Crystal & Case & Functional & Remark & Result \\
\hline
a-Al2O3 with an OH site density of 7.2 sites/nm² & (dimethylamino)dimethyl(3,3,3-trifluoropropyl)silane adsorbed, 1.11 nm² cell, gas at 10 Pa & transition-state theory on rev-vdW-DF2//r2SCAN+rVV10 & not checked against measurements; one patch of a glass that a learned potential made; the slab has a lower form & log₁₀ of the equilibrium fractional surface coverage of the undissociated molecule at 250 °C, reactions excluded -6.5 \\
bare W(110) slab & MoO2Cl2 adsorbed on a full inhibitor layer of butanethiol (bound by BuSH → C4H9* + S* + ½ H2; 2.7 per nm²), 1.48 nm² cell, gas at 10 Pa & transition-state theory on r2SCAN+rVV10 & not checked against measurements; the adsorbed precursor is ionized, so this holds only at about one per cell; with estimated vibrations & log₁₀ of the equilibrium fractional surface coverage of the undissociated molecule at 400 °C, reactions excluded -6.4 \\
amorphous Si3N4 film surface with NH2 and NH site densities of 4.3 and 4.3 nm⁻², respectively & RuO4 adsorbed on a full inhibitor layer of butylamine (bound by BuNH2 → C4H11N*; 1.7 per nm²), less one molecule per cell,, 1.16 nm² cell, gas at 10 Pa & transition-state theory on HSE06-D3(BJ)//r2SCAN+rVV10 & not checked against measurements; a better pose may have been missed; one patch of a glass that a learned potential made; the adsorbed precursor is ionized, so this holds only at about one per cell; the slab has a lower form; with estimated vibrations & log₁₀ of the equilibrium fractional surface coverage of the undissociated molecule at 250 °C, reactions excluded -4.6 \\
amorphous HfO2 with 6.7 OH per nm² & MoO2Cl2 adsorbed, 1.19 nm² cell, gas at 10 Pa & transition-state theory on HSE06-D3(BJ)//r2SCAN+rVV10 & not checked against measurements; one patch of a glass that a learned potential made & log₁₀ of the equilibrium fractional surface coverage of the undissociated molecule at 250 °C, reactions excluded 0.0 \\